DFT results

At the r2SCAN level, an O atom (bonded to 3 Ga; 2.30 Å from the defect) at an O vacancy holding two H (charge 0; as two H on metals; the missing O was bonded to 3 Ga; nearest metals Ga at 1.7 Å, Ga at 2.1 Å, Ga at 2.9 Å, Ga at 3.2 Å and Ga at 3.5 Å) in glassy Ga2O3 (remark: not checked against measurements; a learned potential made the glass; with the core hole its sign may differ) shows an O 1s binding energy shift in the initial-state approximation, relative to the O mean in the pristine film of -0.22 eV and an O 1s BE shift (initial state only, same atom, defective minus pristine) of -0.08 eV.
At the r2SCAN level, an O atom (bonded to 2 In and 1 Ga; 3.13 Å from the defect) at an O vacancy (charge 0; the missing O was bonded to 1 In and 2 Ga; nearest metals Ga at 1.6 Å, In at 1.7 Å, Ga at 2.8 Å, Ga at 3.2 Å and Ga at 3.6 Å) in amorphous mixed oxide of indium, gallium and zinc in the atomic proportions 2:3:1 (remark: not checked against measurements; a learned potential made the glass; includes a lasting rearrangement of the glass; with the core hole its sign may differ) shows an O 1s binding energy shift in the initial-state approximation, relative to the O mean in the pristine film of -0.32 eV and an O 1s BE shift (initial state only, same atom, defective minus pristine) of 0.04 eV.
At the r2SCAN level, an O atom (bonded to 3 Ga; 3.73 Å from the defect) at an O vacancy holding one H (charge -1; as H on metal; the missing O was bonded to 1 In, 1 Ga and 1 Zn; nearest metals Zn at 2.2 Å, Ga at 2.2 Å, In at 2.5 Å, Ga at 2.8 Å and Zn at 3.1 Å) in amorphous mixed oxide of indium, gallium and zinc in the atomic proportions 1:4:1 (remark: not checked against measurements; a learned potential made the glass; it may ionize in a larger cell; metals trap two of the electrons, and in HSE06 such forms are almost never as stable as charge +1; without the cell's charged background, about 0.2 eV higher per unit of positive charge; with the core hole its sign may differ) shows an O 1s binding energy shift in the initial-state approximation, relative to the O mean in the pristine film of -0.04 eV and an O 1s BE shift (initial state only, same atom, defective minus pristine) of -0.02 eV.